{"compound": "NbW3TeS3Se4", "system": "sheet", "method": "r²SCAN", "mean distance to the nearest neighbour [Å]": 2.483, "height between the outermost atoms [Å]": 3.620, "lattice constant a [Å]": 6.681, "lattice constant b [Å]": 6.685, "mean distance from S to its 3 nearest neighbours [Å]": 2.420, "mean distance from Te to its 3 nearest neighbours [Å]": 2.741}
{"compound": "CdZn2O3", "space_group": "P21", "system": "Ga substituting for Zn (site 2 of 2), 1 in 8", "method": "PBEsol", "remark": "doubtful: it relaxed to a cell whose proportions differ from the given one's by over 8%", "substitution energy [eV]": -0.8}
{"compound": "CdZn₂Se₃", "space_group": "P3m1, No. 156", "system": "(112̄0) face, film 6.2 angstroms in thickness", "method": "PBE", "electron affinity [eV]": 4.0}
{"compound": "GeSi2N4", "space_group": "P21/m", "system": "(001) surface, 13.6 Å film", "method": "PBEsol", "ionization potential [eV]": 7.3}
{"compound": "BaSiGe", "space_group": "I4₁md, No. 109", "method": "optB88-vdW", "remark": "doubtful: it includes the strain energy of another functional's geometry", "formation energy [eV/atom]": -0.4}
{"compound": "MnFePd₃Ni₃", "space_group": "P4̄m2, No. 115", "method": "PBEsol", "density of states within about 0.4 eV of the Fermi level [states/eV per atom]": 0.744, "spin polarisation near the Fermi level [%]": -31.68, "largest spin moment on one atom [μB]": 3.667}
{"compound": "half-Heusler YAuSn", "space_group": "F4̄3m, No. 216", "method": "PBE", "theoretical gap between filled and empty levels [eV]": 0.050}
{"compound": "ZrTi₂N₃", "space_group": "Immm, No. 71", "method": "PET-OMAD-S (machine-learned potential)", "volume [Å³/atom]": 10}
{"compound": "NaGa₄", "space_group": "I4/mmm, No. 139", "system": "W_Na, substitution level 1/5", "method": "PET-MAD-S 1.6 (machine-learned potential)", "substitution energy [eV]": 3.9}
{"compound": "Co₂NiCl₅Br", "space_group": "Cm, No. 8", "method": "r2SCAN0", "theoretical band gap [eV]": 4.9}
{"compound": "alpha-diplatinum silicide", "system": "(100) face, film 9.9 angstroms in thickness", "method": "PET-OMat-S (machine-learned potential)", "surface energy [J/m2]": 1.5}
{"compound": "Sc4Ir7Si6", "space_group": "Im-3m", "system": "neutral Si vacancy, 34-atom cell, from the pure elements", "method": "r²SCAN", "formation energy [eV]": 3.7}
{"compound": "AgLi₅AlSn", "space_group": "R3m, No. 160", "system": "neutral V_Li (next to 3 Ag, 3 Al, 7 Li and 1 Sn), periodic cell with 32 atoms", "method": "PBEsol", "mean outward shift of the defect site's first shell of neighbours [Å]": -0.055, "largest shift of a host atom [Å]": 0.208}
{"compound": "ZrNb3B8", "space_group": "P6/mmm", "system": "neutral B interstitial, 24-atom cell, from the pure elements", "method": "MS2", "remark": "doubtful: it includes the strain energy of another functional's geometry", "formation energy [eV]": 6.5}
{"compound": "In3NP2", "space_group": "P3m1", "system": "(11-20) surface, 5.9 Å film", "method": "r2SCAN+D4", "surface energy [J/m2]": 0.8}
{"compound": "SnSiO₄", "space_group": "I4₁/amd, No. 141", "method": "MACE-MPA-0 (machine-learned potential)", "formation energy [eV/atom]": -2.2}
{"compound": "LiF", "space_group": "I4/mmm", "system": "Hg substituting for Li, under +0.5% of biaxial strain in the (001) plane, 1 in 16", "method": "HSE06@PBE", "theoretical widest gap near the Fermi level [eV]": 4.046, "theoretical gap between filled and empty levels [eV]": 1.220, "net spin moment of the cell [μB]": 1, "largest spin moment on one atom [μB]": 0.364, "observed": "undoped LiF (Fm-3m): band gap = 13.7 eV (single crystal, optical absorption)"}
{"compound": "TiNbO₄", "space_group": "Cmmm, No. 65", "system": "(100) face, film 9.9 angstroms in thickness", "method": "PBEsol", "density of states within about 0.2 eV of the Fermi level [states/eV per atom]": 0.431}
{"compound": "Ta₃V₃B₄", "space_group": "P2/m, No. 10", "method": "r²SCAN", "density of states within about 0.4 eV of the Fermi level [states/eV per atom]": 0.338}
{"compound": "HfVSe₄", "space_group": "P2/m, No. 10", "system": "sheet, 1L", "method": "PBEsol", "density of states within about 0.2 eV of the Fermi level [states/eV per atom]": 0.423, "spin polarisation near the Fermi level [%]": 77.12, "largest spin moment on one atom [μB]": 1.490}
{"compound": "Ni₂GeSi", "space_group": "P2₁, No. 4", "system": "(001) face, film 9.4 angstroms in thickness", "method": "PBE", "density of states within about 0.2 eV of the Fermi level [states/eV per atom]": 0.327}
{"compound": "CaZn₃Cu₂", "space_group": "Cmmm, No. 65", "method": "MACE-MPA-0 (machine-learned potential)", "transverse speed of sound in a polycrystal [km/s]": 2.381, "elastic Debye temperature [K]": 308.3}
{"compound": "TaNbP₂", "space_group": "Cm, No. 8", "method": "PET-OMAD-S+D3(BJ) (machine-learned potential)", "formation energy [eV/atom]": -1.1}
{"compound": "MgCdCr₄Se₈", "space_group": "F4̄3m, No. 216", "method": "PBEsol", "density [g/cm³]": 5.374, "mean distance to the nearest neighbour [Å]": 2.524, "lattice constant a [Å]": 10.65, "mean distance from Cd to its 4 nearest neighbours [Å]": 2.592, "mean distance from Mg to its 4 nearest neighbours [Å]": 2.554}
{"compound": "lanthanum copper oxyselenide", "space_group": "P4/nmm, No. 129", "system": "(100) face, film 4.0 angstroms in thickness", "method": "PBEsol", "ionization potential [eV]": 4.0}
{"compound": "MnFe2Ni3", "space_group": "Pmmm", "system": "(110) surface, 4.0 Å film", "method": "PET-OMat-S (machine-learned potential)", "surface energy [J/m2]": 2.0}
{"compound": "Bi2OS2", "system": "Sn substituting for Bi (4-fold site) in a sheet, 1 in 8", "method": "r2SCAN+D3(BJ)", "remark": "doubtful", "net spin moment of the cell [μB]": 0.125, "largest spin moment on one atom [μB]": 0.035}
{"compound": "CaMgC₄", "space_group": "Cm, No. 8", "method": "PBEsol+D3", "remark": "doubtful: it includes the strain energy of another functional's geometry", "formation energy [eV/atom]": 0.3}
{"compound": "CoAuSi₂", "space_group": "Pmn2₁, No. 31", "system": "(010) face, film 16.4 angstroms in thickness", "method": "PBE", "density of states within about 0.2 eV of the Fermi level [states/eV per atom]": 0.374}
{"compound": "Ga₂AlIn₃P₄As₂", "space_group": "Cm, No. 8", "method": "r²SCAN", "formation energy [eV/atom]": -0.4}
{"compound": "Ge₃SiO₈", "space_group": "P2/m, No. 10", "system": "neutral Si_Ge (site 2 of 2), supercell size: 48 atoms, reference: pure elements", "method": "PBE", "formation energy [eV]": -2.9}
{"compound": "TiPdSi2", "space_group": "P21/m", "system": "(010) surface, 3.5 Å film", "method": "PBE", "mean distance to the nearest neighbour [Å]": 2.459, "distance between the film's outermost nuclei [Å]": 2.189, "shortest distance between two atoms [Å]": 2.325}